DFT results

When oxygen vacancy in amorphous InGaZnO4 (cooling rate 3 K/ps) (sample #8, 168 atoms) is calculated with HISS + transition-state theory with r²SCAN prefactors (remark: a learned potential made the glass; not checked against measurements; corrected for the glass's own relaxation), the log₁₀ D_q (cm² s⁻¹), q = +2, at 100 °C is -23.6, the log₁₀ D_q (cm² s⁻¹), q = +2, at 200 °C is -18.5, the log₁₀ D_q (cm² s⁻¹), q = +2, at 300 °C is -15.3 and the log₁₀ D_q (cm² s⁻¹), q = +2, at 400 °C is -13.3.